Calculated properties

Formula, Symmetry, Method, Average sound velocity v_m [km s⁻¹], Highest acoustic velocity v_max over all propagation directions [km s⁻¹], min. single-crystal sound speed (all directions) [km s⁻¹], Polycrystalline specific acoustic impedance ρv_L [MRayl], Cahill minimum thermal conductivity κ_min at 300 K [W m⁻¹ K⁻¹]
Ca2ZnO3, P-3m1, DFT-r2SCAN, 3.61, 7.58, 2.16, 29.6, 1.16